With LDA, we obtain for BiRh18P11 (C2) an average DOS within approximately ±0.4 eV of the Fermi level of 0.426 states/eV per atom.
With r2SCAN, we obtain for a neutral missing Zn atom in ZnSc3O (Pm-3m) (simulation box of 40 atoms) an average DOS within approximately ±0.4 eV of the Fermi level of 0.629 states/eV per atom.